| Compound | Space group | Functional | Bulk modulus [GPa] |
|---|---|---|---|
| SrThF$_{6}$ | Fm$\bar{3}$m | HSE06 | 45 |
| Ca$_{2}$Ga$_{3}$Al | Cm | PET-OMAD-S (machine-learned potential) | 51 |
| SnSi3GeO9 | C2 | PBEsol | 111 |
| OsRuP4 | P2/m | PET-MAD-S 1.6 (machine-learned potential) | 155 |
| Ga$_{3}$Al$_{2}$N$_{4}$Sb | R3m | SevenNet-l3i5 (machine-learned potential) | 106 |
| HfRh$_{2}$Cu | P4/mmm | MACE-MPA-0 (machine-learned potential) | 210 |
| YAuAgAl | F-43m | PBEsol | 105 |
| Ca$_{2}$RhNi$_{2}$ | Immm | PET-OMat-S (machine-learned potential) | 77 |